First-principles data

Within r2SCAN, Ar at the Σ3 (111)[1-10] symmetric tilt grain boundary in bcc Mo (most stable site, one solute atom per 0.69 nm²) is found to have a shortest Ar-Mo distance from the solute of 2.53 Å, a Bader charge of the Ar solute of -0.25 e and a Voronoi volume of the Ar solute of 18.0 Å³.